{"formula": "bare copper(111)", "case": "reaction C2H2N3* + H2 → triazole + H* at a full inhibitor layer of 1,2,4-triazole (bound by triazole → C2H2N3* + ½ H2; 5.4 per nm²), 1.48 nm² surface unit cell", "xc": "rev-vdW-DF2//r2SCAN+rVV10", "remark": "r2SCAN+rVV10 missed its lab check on layers' densities and losses; a higher saddle may lie on the way; a lower path may exist; an unconfirmed saddle", "apparent activation energy relative to the separated reactants [eV]": 0.95, "largest E_a from a path minimum [eV]": 0.68}
{"formula": "bare tungsten(110)", "case": "reaction WCl5 → WCl4* + Cl* at a full inhibitor layer of butanethiol (bound by BuSH → C4H9S* + ½ H2; 6.1 per nm²), 1.48 nm² supercell, gas pressure 10 Pa", "xc": "transition-state theory on r2SCAN+rVV10", "remark": "not checked against measurements; from a constrained structure, not a true saddle; the adsorbed precursor is ionized, so this holds only at about one per cell; the inhibitors move aside, over an unknown barrier; the product can fall back, so it assumes a further step that takes 1 s; the top may be a constrained point on the way into the layer; with estimated vibrations", "log10(net TOF / s⁻¹) at 250 °C, without competing reactions": -20.1, "log10(net TOF / s⁻¹) at 400 °C, without competing reactions": -16.4, "log10(net TOF / s⁻¹) at 550 °C, without competing reactions": -15.9}
{"formula": "aminated m-HfO2(001) with 3.8 bridging NH2/nm² and 3.8 bridging OH/nm²", "case": "reaction MoF6 → MoF5* + F*, 1.06 nm² surface unit cell", "xc": "rev-vdW-DF2//r2SCAN+rVV10", "remark": "not checked against measurements; other bonds change too; the slab has a lower form", "reaction energy with the products still adsorbed, referenced to the separated reactants [eV]": -1.62}
{"formula": "Ru(0001)-(1×1)-H with H in fcc sites", "case": "reaction Hf(NMe2)4 → Hf(NMe2)3* + NMe2* (Hf(NMe2)4 = tetrakis(dimethylamido)hafnium), 1.01 nm² supercell, gas pressure 10 Pa", "xc": "transition-state theory on optB88-vdW//r2SCAN+rVV10", "remark": "r2SCAN+rVV10 missed its lab check on sticking probabilities; a structure isn't fully relaxed; another reaction may be faster; crowded by its periodic images; from a constrained structure, not a true saddle; the product can fall back, so it assumes a further step that takes 1 s; with estimated vibrations", "log10(net TOF / s⁻¹) at 150 °C, without competing reactions": -11.4, "log10(net TOF / s⁻¹) at 250 °C, without competing reactions": -12.5, "log10(net TOF / s⁻¹) at 350 °C, without competing reactions": -13.2, "log10(net TOF / s⁻¹) at 450 °C, without competing reactions": -13.7}
{"formula": "Si-H/NH-terminated β-Si3N4(0001) (6.0 and 6.0 nm⁻², respectively)", "case": "bis(cyclopentadienyl)ruthenium adsorbed, 1.50 nm² surface unit cell", "xc": "transition-state theory on HSE06-D3(BJ)//r2SCAN+rVV10", "remark": "not checked against measurements", "Arrhenius E_a for molecular desorption at 250 °C [eV]": 0.65, "log10 of the molecular desorption rate constant in s⁻¹ at 150 °C": 8.8, "log10 of the molecular desorption rate constant in s⁻¹ at 250 °C": 10.3, "log10 of the molecular desorption rate constant in s⁻¹ at 350 °C": 11.3, "log10 of the molecular desorption rate constant in s⁻¹ at 450 °C": 12.0}
{"formula": "clean TiN(100) surface", "case": "reaction Ru(tmm)(CO)3 → Ru(tmm)(CO)2* + CO* (Ru(tmm)(CO)3 = tricarbonyl(trimethylenemethane)ruthenium) at a full inhibitor layer of 1-hexyne (bound by BuCCH → C6H9* + ½ H2; 5.6 per nm²), less one molecule per cell,, 1.78 nm² supercell, gas pressure 10 Pa", "xc": "transition-state theory on r2SCAN+rVV10", "remark": "not checked against measurements; from a constrained structure, not a true saddle; the top may be a constrained point on the way into the layer; with estimated vibrations", "Arrhenius activation energy of the reaction from the adsorbed state at 250 °C [eV]": 0.57, "log10 A (s⁻¹), reaction from the adsorbed state, 250 °C": 12.1, "log10 of the rate constant from the adsorbed state in s⁻¹ at 250 °C": 6.6, "base-10 logarithm of the reverse rate coefficient in s⁻¹ at 250 °C": 9.5, "lg(r_f / s⁻¹) per site, reverse reaction excluded, T = 250 °C": -2.6}
{"formula": "wurtzite CoO(0001) with 5.7 bridging OH per nm² (a model of cobalt's native oxide)", "case": "MoO2Cl2 adsorbed on a full inhibitor layer of 3-hexyne (bound by hexyne + H* → C6H11*; 2.8 per nm²), 1.40 nm² cell, gas at 10 Pa", "xc": "transition-state theory on optB88-vdW//r2SCAN+rVV10", "remark": "not checked against measurements; this method nearly closes the oxide's gap; with estimated vibrations", "log10(equilibrium coverage) of the molecularly adsorbed species at 400 °C, as a fraction of sites and with reactions neglected": -8.5}
{"formula": "bare Rh(111)", "case": "reaction C5H14NSi* → CH2* + C4H12NSi* at a full inhibitor layer of (dimethylamino)trimethylsilane (bound by SiMe3(NMe2) → SiC5H14N* + ½ H2; 2.0 per nm²), 0.99 nm² cell", "xc": "transition-state theory on optB88-vdW//r2SCAN+rVV10", "remark": "r2SCAN+rVV10 missed its lab check on layers' densities and losses; its electronic state is in doubt; r2SCAN+rVV10's magnetism here may be an artefact; with estimated vibrations", "Arrhenius parameter E_a for the forward rate constant at 250 °C [eV]": 0.28, "log10 of the forward reaction rate constant in s⁻¹, T = 250 °C": 10.3, "lg(r_f / s⁻¹) per site, reverse reaction excluded, T = 250 °C": 10.3}
{"formula": "bare molybdenum(110)", "case": "tris(tert-butoxy)(hydroxy)silane adsorbed on a full inhibitor layer of butanethiol (bound by BuSH → C4H9S* + ½ H2; 5.9 per nm²), less one molecule per cell,, 1.54 nm² supercell, gas pressure 10 Pa", "xc": "transition-state theory on optB88-vdW//r2SCAN+rVV10", "remark": "not checked against measurements; with estimated vibrations", "log10(equilibrium coverage) of the molecularly adsorbed species at 250 °C, as a fraction of sites and with reactions neglected": -6.6}
{"formula": "dehydrated surface of amorphous SiO2 bearing strained, exposed Si centers and 1.4 free OH groups per square nanometer", "case": "reaction O-H* + Ru(tmm)(CO)3 → O-Ru(CO)3(tmm·H)* (Ru(tmm)(CO)3 = tricarbonyl(trimethylenemethane)ruthenium) at a full inhibitor layer of butanethiol (bound by BuSH → C4H9S* + H*; 0.7 per nm²), 1.45 nm² supercell, gas pressure 10 Pa", "xc": "transition-state theory on optB88-vdW//r2SCAN+rVV10", "remark": "not checked against measurements; from a constrained structure, not a true saddle; one patch of a glass that a learned potential made; the product can fall back, so it assumes a further step that takes 1 s; the slab has a lower form; the true top may be higher; with estimated vibrations", "log10(net TOF / s⁻¹) at 150 °C, without competing reactions": -4.2, "log10(net TOF / s⁻¹) at 250 °C, without competing reactions": -4.4, "log10(net TOF / s⁻¹) at 350 °C, without competing reactions": -5.8}
{"formula": "OH-terminated amorphous InGaZnO4 (6.9 OH nm⁻²)", "case": "reaction O-H* + MoOCl4 → O-MoOCl3* + HCl, 1.16 nm² supercell, gas pressure 10 Pa", "xc": "transition-state theory on r2SCAN+rVV10", "remark": "this method missed its lab check on sticking probabilities; a higher saddle may lie on the way; an unconfirmed saddle; from a constrained structure, not a true saddle; includes a rearrangement of the surface; one patch of a glass that a learned potential made; the adsorbed molecule has a nearly broken bond; the slab has a lower form; with estimated vibrations", "Arrhenius activation energy of the reaction from the adsorbed state at 250 °C [eV]": 1.63, "log10 A (s⁻¹), reaction from the adsorbed state, 250 °C": 13.6, "log10 of the rate constant from the adsorbed state in s⁻¹ at 250 °C": -2.1}
{"formula": "bare tetragonal W2N(001), of the β-Mo2N type", "case": "reaction Hf(NMe2)4 → Hf(NMe2)3* + NMe2* (Hf(NMe2)4 = tetrakis(dimethylamido)hafnium), 1.46 nm² cell", "xc": "r2SCAN+rVV10", "remark": "the saddle may be that of another motion; the slab has a lower form", "Bader charge on the reacting Hf atom in the transition state [e]": 1.98, "Bader charge on the reacting N atom in the transition state [e]": -1.20}
{"formula": "hydroxylated hexagonal La2O3(0001), with 10.0 OH per nm²", "case": "reaction [C4H9S]* + MoCl5 → Cl* + [C4H9S]MoCl4 at a full inhibitor layer of butanethiol (bound by BuSH + OH* → C4H9S* + H2O; 5.8 per nm²), 1.20 nm² cell", "xc": "r2SCAN+rVV10", "remark": "not checked against measurements; a higher saddle may lie on the way; an unconfirmed saddle; the slab has a lower form; the surface has many forms, and lower ones may exist", "apparent activation energy relative to the separated reactants [eV]": 2.25, "energy barrier with respect to the adsorbed state [eV]": 2.78}
{"formula": "disordered RuO2 layer on Ru(0001), with 3.8 OH per nm² (a model of ruthenium's native oxide)", "case": "MoCl5 adsorbed on a full inhibitor layer of acetylacetone (enol) (bound by Hacac + OH* → C5H7O2* + H2O; 2.5 per nm²), 1.57 nm² cell", "xc": "transition-state theory on r2SCAN+rVV10", "remark": "not checked against measurements; one patch of a glass that a learned potential made; with estimated vibrations", "Arrhenius E_a for molecular desorption at 400 °C [eV]": 1.61, "log10 of the pre-exponential factor for molecular desorption in s⁻¹ at 400 °C": 19.0, "log10 of the molecular desorption rate constant in s⁻¹ at 250 °C": 3.5, "log10 of the molecular desorption rate constant in s⁻¹ at 400 °C": 7.0, "log10 of the molecular desorption rate constant in s⁻¹ at 550 °C": 9.1}
{"formula": "native oxide of tungsten, modeled as amorphous WO3 with 4.1 OH per nm²", "case": "reaction O-H* + MoO2Cl2 → O-MoO2Cl* + HCl at a full inhibitor layer of 3-hexyne (bound by hexyne + H* → C6H11*; 2.7 per nm²), less one molecule per cell,, 1.46 nm² supercell, gas pressure 10 Pa", "xc": "transition-state theory on rev-vdW-DF2//r2SCAN+rVV10", "remark": "not checked against measurements; one patch of a glass that a learned potential made; the top may be a constrained point on the way into the layer; with estimated vibrations", "log10(net TOF / s⁻¹) at 250 °C, without competing reactions": -1.4, "log10(net TOF / s⁻¹) at 400 °C, without competing reactions": -1.2, "log10(net TOF / s⁻¹) at 550 °C, without competing reactions": -1.1}
{"formula": "OH-terminated amorphous Al2O3 (7.2 OH nm⁻²)", "case": "bis(acetylacetonato)dioxomolybdenum adsorbed on a full inhibitor layer of acetylacetone (enol) (bound by Hacac + OH* → C5H7O2* + H2O; 3.6 per nm²), 1.11 nm² surface unit cell", "xc": "rev-vdW-DF2//r2SCAN+rVV10", "remark": "not checked against measurements; crowded by its periodic images; one patch of a glass that a learned potential made; the slab has a lower form", "molecular adsorption energy, E(surface + molecule) − E(surface) − E(molecule) [eV]": -0.71}
{"formula": "Si(100)-(2×1), with one NH2 and one H on each dimer, and every NH2 on the same side of the row", "case": "HfCl4 adsorbed on a full inhibitor layer of butanethiol (bound by BuSH + NH2* → C4H9S* + NH3; 3.4 per nm²), less one molecule per cell,, 1.18 nm² cell", "xc": "optB88-vdW//r2SCAN+rVV10", "remark": "not checked against measurements", "molecular adsorption energy, E(surface + molecule) − E(surface) − E(molecule) [eV]": -1.56}